Compound, Symmetry, System, Functional, Remark, Result
rhombohedral dibismuth tritelluride, R-3m, Co interstitial, HSE06 hybrid DFT, "a lower state may be missing; spin-orbit coupling matters here, and is left out; less sure for a partly filled d or f shell; this method missed its lab check", (+1/+2) charge transition level above the VBM 0.44 eV; (+1/+2) charge transition level below the CBM 0.42 eV
magnesium monoxide, Fm-3m, "Nb on the Mg site, charge +1, spin 1, about D4h symmetry, nucleus: Nb with 6 O at 2.11 to 2.18 Å, part of the defect and with the most spin", PBEsol on HSE06 geometries, -, net unpaired spin inside the atomic Voronoi polyhedron 1.421 electrons
interstitial C near the interface of SiO2 on 4H-SiC(1-100), -, "0.6 Å into the amorphous SiO2 from interface 2, bonded to 1 O + 1 Si at charge +2, bonded to 3 Si at charge -2", r2SCAN meta-GGA, one site in one model; shallow levels aren't counted; includes a wider rearrangement of the stack, favoured charge state with the Fermi energy at the 4H-SiC VBM 1 e; equilibrium defect charge with EF aligned to the bottom of the conduction band of 4H-SiC -1 e
amorphous La2Si2O7, -, "reaction Si-O + CH3OH → Si-OCH3 + H-O of one molecule with one Si-O bond, at one 1.63 Å bond picked for a low transition state and for a low product, with the attacked Si bonded to 4 O, and the leaving O to 1 Si and 2 La at angles of 100° and 130° to the bond", r2SCAN on r2SCAN+rVV10 geometries, the same calculation in r2SCAN+rVV10 missed its lab check on reaction energies; a learned potential made the glass; other bonds change too; the search is unsure in glasses with a metal; includes a lasting rearrangement of the glass, "reaction energy ΔE referenced to the isolated molecule and the bare glass, negative if favorable -0.34 eV"